Simulation summary

r²SCAN run on CuZnP (Pnma) finished: net magnetic moment = 0.00 μB per atom